Simulation summary

We ran DFT (r2SCAN) on a defect pair of B at the Ga position and interstitial F (B_Ga–F_i) in GaN (gallium nitride) (charge -1, C3v symmetry, local vibrational mode: the 2nd highest of 7) and found that its modal KE fraction (nearby N, maximum of 3 values) is 0.03, its mode kinetic energy fraction on the 2nd-largest contributor of 3 nearby N atoms is 0.03 and its fractional contribution of a nearby nitrogen atom to the kinetic energy of the mode (3rd highest of 3 such contributions) is 0.02.